Calculated properties

DFT (r2SCAN) gives double perovskite Gd2MgO6Ti a largest local spin moment inside an integration sphere of 6.85 μ_B and a ΔE (lowest non-altermagnetic order minus lowest altermagnetic order) of -0.7 meV per magnetic atom.
r2SCAN+U predicts that tetragonal potassium plutonium tantalum oxide (K2PuTa2O7) (I4/mmm) has a largest local spin moment inside an integration sphere of 5.04 μ_B.